baddeleyite (ZrO$_{2}$), Au on the Zr site (Au$_{Zr}$), charge -2, spin 1/2, about C1 symmetry, nucleus: Zr with 7 O at 2.00 to 2.28 Å, 3.67 Å from the atom with the most spin; hybrid DFT (HSE06) (remark: hardly checked against measurements for such a metal; the isotropic part is numerically unsure by about 3 MHz; the isotropic part lacks core polarization); A(⁹¹Zr) principal value (smallest in magnitude) -5.08 MHz; A(⁹¹Zr) principal value (middle in magnitude) -6.05 MHz; zirconium-91 principal hyperfine coupling (largest in magnitude) -8.24 MHz